Calculated properties

formula, symmetry, system, method, electron affinity χ [eV]
Ti2Pd2InBi, I-42d, "(211) surface, ending in Pd over TiBi and Pd, from the bulk band edges", HSE06, 3.8
orthorhombic Bi5Nb3O15(100) surface, Pnc2, "outermost layer half a layer of Bi, subsurface O, from the bulk band edges", HSE06, 3.5
V2O3, C2/c, "(100) surface, ending in O over V, from the bulk band edges", HSE06, 2.9
orthorhombic O3ScY(111) surface, Ibca, "outermost layer O, subsurface 2 O, from the bulk band edges", HSE06, 1.3
tetragonal CaO2SSn(100) surface, P4mm, "outermost layer CaO, subsurface SnOS, from the bulk band edges", r2SCAN, 3.0
monoclinic AsBiO5Pb(11-1) surface, C2/m, "outermost layer Pb, subsurface O, from the bulk band edges", r2SCAN, 2.2
BiIn2IrO8, Cmmm, "(010) surface, ending in 2 O over BiIn2IrO4, from the bulk band edges", HSE06, 5.9
CaSnO3, R-3, "(10-14) surface, ending in O over 2 O, from the bulk band edges", r2SCAN, 3.3